rhombohedral Li$_3$In$_2$ (R$\bar{3}$m), r2SCAN-relaxed structure
functional: DFT-PBEsol
specific Sharvin conductance, (0001) plane: 0.374 ×10¹⁵ S/m²
specific Sharvin conductance, (10$\bar{1}$0) plane: 0.466 ×10¹⁵ S/m²
specific Sharvin conductance, (11$\bar{2}$0) plane: 0.470 ×10¹⁵ S/m²
specific Sharvin conductance, (10$\bar{1}$1) plane: 0.451 ×10¹⁵ S/m²

isolated N adatom on Pt(111)
functional: RPBE
remark: not checked against measurements
adatom adsorption energy E$_{ads}$ (gas-phase atom as zero, negative if bound): -4.491 eV

scandium-doped wurtzite AlN, 50% of cation sites, column-ordered along the c direction, σ = 0, Al$_{24}$Sc$_{24}$N$_{48}$ supercell
functional: DFT-HSE06
a lattice parameter: 3.365 Å
c-axis lattice parameter: 4.905 Å

polar dissociation of an isolated BCl(NH$_2$)$_2$ molecule to BCl(NH$_2$)⁺ and NH$_2$⁻ by electron impact
functional: B2GP-PLYP-D3(BJ)//ωB97X-D3(BJ)
remark: not checked against measurements
thermochemical reaction threshold ΔE(0 K): 11.60 eV

LaHg3 (P63/mmc), r2SCAN structure
functional: DFT-HSE06
ρ₀λ product along a (constant mean free path approximation): 16.7 ×10⁻¹⁶ Ω m²
resistivity–mean free path product for transport along c, constant-λ approximation: 15.8 ×10⁻¹⁶ Ω m²
ρλ product (constant mean free path, from the direction-averaged conductivity): 16.4 ×10⁻¹⁶ Ω m²

amorphous indium gallium zinc oxide with an atomic ratio of In:Ga:Zn = 1:2:1, hydroxyl's H at an O vacancy holding two H (charge +2)
functional: DFT-r2SCAN
remark: such values missed their lab check, which had only other elements; a learned potential made the glass; some sites include a lasting rearrangement of the glass
site-averaged ²H NMR quadrupolar coupling magnitude C_Q (4 sites): 0.229 MHz
smallest ²H NMR quadrupolar coupling magnitude C_Q in a set of 4 sites: 0.137 MHz
maximum magnitude of the ²H quadrupolar coupling constant C_Q over 4 sites: 0.306 MHz
1σ spread in the magnitude of C_Q(²H) across 4 sites: 0.079 MHz

non-crystalline SiO$_2$ with 4.1 surface OH groups per square nanometer, reaction [C2H3O2]* + Hf(MeCp)2Me2 → Me* + [C2H3O2]Hf(MeCp)2Me (Hf(MeCp)2Me2 = dimethylbis(methylcyclopentadienyl)hafnium) at a full inhibitor layer of acetic acid (bound by AcOH + OH* → C2H3O2* + H2O; 3.4 per nm²), 1.45 nm² supercell, gas pressure 10 Pa
functional: transition-state theory on ωB97M-V//r2SCAN+rVV10
remark: not checked against measurements; an unconfirmed saddle; one patch of a glass that a learned potential made; the separated products may be too high; the slab has a lower form; with estimated vibrations
log₁₀ of the net reaction rate per surface site (s⁻¹) at 150 °C, side reactions ignored: -8.5
log₁₀ of the net reaction rate per surface site (s⁻¹) at 250 °C, side reactions ignored: -7.3
log₁₀ of the net reaction rate per surface site (s⁻¹) at 350 °C, side reactions ignored: -6.5

N_O in low-density a-InGaZnO$_4$ (5.53 g/cm³), O site originally coordinated by Ga (1.83 Å), two Zn (1.98 and 2.49 Å) and In (2.16 Å)
functional: DD-PBE0
remark: a learned potential made the glass; not checked against measurements, and a related check on crystals missed; a single hole may be bound too weakly; one site in one model
effective U of the defect: 0.84 eV

the reaction Al(C2H5)2(CH3O)* → Al(C2H5)(CH3O)* + C2H5* on Al-terminated Al3Ta(110)
functional: r2SCAN+rVV10//rev-vdW-DF2
remark: the same calculation in rev-vdW-DF2 missed its lab check; an earlier saddle may be higher; no saddle, and the path may rise further; the top lies below the separated reactants or products
activation energy along the proposed path, from the adsorbed reactant: 0.01 eV
energy of the highest point on the proposed path relative to the gas-phase reactant: -2.38 eV

wurtzite ZnO with 33.3% Mg on the cation sublattice, (0001) film, biaxial strain ε = +3%, one quasi-random cation arrangement in a Zn$_{32}$Mg$_{16}$O$_{48}$ cell
functional: r2SCAN+rVV10
calculated density: 4.711 g/cc
effective polar phonon frequency perpendicular to the c axis: 423 1/cm
effective polar phonon frequency along c: 359 1/cm

4H-silicon carbide (P6$_3$mc), Si vacancy defect paired with B replacing Si (Vac$_\text{Si}$–B$_\text{Si}$), at two h-type Si lattice sites, spin moment 2 μB in the -1 charge state and 3 μB in the -2 charge state, the -1 state being metastable rather than the lowest-energy form
functional: DD-r2SCAN
remark: may be a broken-symmetry spin state; the spin is unsure; the pair isn't bound at some charges; such values missed their lab check
spectral width of the emission at T = 0 K (e⁻ capture, initial q = -1): 0.32 eV
emission FWHM at 0 K for hole capture in charge state -2: 0.32 eV

SrTiO$_3$ (perovskite, 8 f.u. cell, 5 Ca in place of Sr), one quasi-random supercell, stress: none, space group: Pm, pseudocubic axes: a ≤ b ≤ c
functional: DFT-PBEsol
remark: not checked against measurements; the perovskite cell's tilts and polarity may come from its cation order; the cell is polar, so this may be a frozen ferroelectric's response; omits the quantum motion that keeps real SrTiO3 non-polar; includes local shifts around the defects
P$_{ionic}$ from formal oxidation states: 14.9 μC/cm²

cubic rhodium (Rh) (Fm$\bar{3}$m), free-standing (110) slab, 0.4 nm thick,, 3 atomic layers thick, [1$\bar{1}$0] transport direction, T = 300 K
functional: RPBE on rescaled r2SCAN geometries
remark: not checked against measurements; functionals differ widely on its moments
width-normalized ballistic conductance: 9.12 G₀/nm
ballistic Landauer conductance per cross-sectional area G/A: 1.73 ×10¹⁵ S/m²
ratio of ballistic conductance per cross-sectional area to that of the bulk: 0.765
σ/σ$_{bulk}$ (same constant τ): 0.631
relative contribution of the majority spin channel to the total ballistic conductance: 55 %

pseudomorphic Al film on Rh(100)
functional: RPBE
remark: the same calculation in r2SCAN+rVV10 missed its lab check on wetting
formation energy per atom of monolayer 1 relative to the unstrained bulk metal (negative = wetting): -1.23 eV
ΔE$_f$ (ML 2) per atom vs. unstrained bulk metal: -0.16 eV
ΔE$_f$ (ML 3) per atom vs. unstrained bulk metal: 0.00 eV
excess surface energy of the monolayer-covered substrate over the bare substrate, bulk-metal reference: -2.65 J m⁻²
binding energy per atom of the first monolayer relative to free atoms (positive = bound): 4.39 eV
energy per film atom to move the first monolayer from on top of the substrate to just below its top layer: -0.57 eV

hexagonal lanthanum oxide (P$\bar{3}$m1), F replacing O (F$_\text{O}$), charge 0, spin 1/2, on the O site with 6 La at a mean 2.73 Å, about C3v symmetry, nucleus: La with 6 O at 2.33 to 2.79 Å and 1 F at 2.79 Å, 3.73 Å from the atom with the most spin, mean of 3 alike
functional: DFT-HSE06
remark: hardly checked against measurements for such a metal; this charge is never the stable one; the defect's images may have set the spin's place; the orbital term is left out, and may be large; the isotropic part lacks core polarization
principal ¹³⁹La hyperfine coupling of smallest magnitude: -7.89 MHz
intermediate-magnitude principal value of the ¹³⁹La hyperfine tensor: -14.9 MHz
principal ¹³⁹La hyperfine coupling of largest magnitude: -17.1 MHz

wurtzite-structure GaN containing 8.33 at.% beryllium and 8.33 at.% tin relative to total cations, zero stress, one Ga$_{40}$Be$_4$Sn$_4$N$_{48}$ special quasirandom structure (SQS)
functional: r2SCAN+rVV10
remark: not checked against measurements
√(C$_{33}$^D/ρ): 7.97 km/s

2H-phase MoS$_2$ (P63/mmc) with 2% Nb-for-Mo substitution (dopant concentration 3.7×10²⁰ cm⁻³), bulk layered host at its undoped r2SCAN+rVV10 lattice constants, regularly spaced neutral dopants, without spin-orbit effects
functional: TASK on r2SCAN+rVV10 geometries
remark: the same calculation in HSE06 missed its lab check; the band edge that is followed isn't the host's outermost in this method
computed bandgap shift upon doping, measured between the host-like band edges: -0.031 eV

Ru(acac)2(CO) adsorbed on Ru(0001), acac: acetylacetonate
functional: r2SCAN+rVV10//rev-vdW-DF2
remark: the same calculation in rev-vdW-DF2 missed its lab check
energy of formation from Ru(s), CH$_4$(g), H$_2$O(g) and H$_2$(g): 10.14 eV

the gas-phase reaction GaEtCl2 → GaCl2 + Et
functional: r2SCAN-D4//PBE0-D3(BJ)
remark: not checked against measurements
BDE at 298 K: 271.1 kJ mol⁻¹

amorphous indium gallium zinc oxide with an atomic ratio of In:Ga:Zn = 1:1:4, O atom (bonded to 1 Ga and 3 Zn; 3.17 Å from the defect) at an O vacancy holding one H (charge -1; as H on metal; the missing O was bonded to 4 Zn; nearest metals Zn at 1.9 Å, Zn at 2.1 Å, Zn at 2.1 Å, Zn at 2.8 Å and Zn at 3.0 Å)
functional: LAK on r2SCAN geometries
remark: such values missed their lab check; a learned potential made the glass; it may ionize in a larger cell; metals trap two of the electrons, and in HSE06 such forms are almost never as stable as charge +1
electric quadrupole coupling constant C_Q of the O-17 nucleus: 2.87 MHz

AlN(10$\bar{1}$0) terminated by Al–NH$_2$ and N–H groups (one per surface Al and N, respectively), reaction N-AlMe2* + H → N-AlMe(CH2)* + H2 (hydrogen abstraction by a radical; following N-H* + AlMe3 → N-AlMe2* + CH4; the grafted Al is bonded to one N and one NH2 of the surface), cell area 0.93 nm²
functional: transition-state theory on HSE06-D3(BJ)//r2SCAN+rVV10
remark: not checked against measurements
log10(r/s⁻¹) per free site from the gas at 1 Torr and 100 °C: 3.3
log10(r/s⁻¹) per free site from the gas at 1 Torr and 200 °C: 3.7
log10(r/s⁻¹) per free site from the gas at 1 Torr and 300 °C: 4.0
log10(r/s⁻¹) per free site from the gas at 1 Torr and 400 °C: 4.1

gas-phase reaction TaI3 → TaI2 + I
functional: a collision-limit estimate on r2SCAN-D4//PBE0-D3(BJ)
remark: not checked against measurements; a ground state's spin is unsure
upper-limit estimate of log10(k$_∞$ / s⁻¹) at T = 200 °C: -20.1
upper-limit estimate of log10(k$_∞$ / s⁻¹) at T = 300 °C: -13.9
upper-limit estimate of log10(k$_∞$ / s⁻¹) at T = 400 °C: -9.6

amorphous indium gallium zinc oxide with an atomic ratio of In:Ga:Zn = 2:1:3, O atom (bonded to 1 In, 1 Ga and 2 Zn; 3.75 Å from the defect) at interstitial H (charge +1; as a hydroxyl; nearest metals Zn at 2.5 Å, Zn at 2.5 Å, In at 2.7 Å, Zn at 2.7 Å and In at 3.0 Å)
functional: DFT-r2SCAN
remark: such values missed their lab check; a learned potential made the glass
electric quadrupole coupling constant C_Q of the O-17 nucleus: 2.27 MHz
asymmetry parameter η of the electric field gradient tensor: 0.87

gaseous AlMe2(OSiH3), name: dimethyl(siloxo)aluminium
functional: binary-encounter-Bethe (BEB) theory on Hartree-Fock orbitals with an ωB97M-V threshold
remark: not checked against measurements
total electron-impact ionization cross section at the peak: 13.9 Å²
electron ionization (EI) cross-section peak energy: 72 eV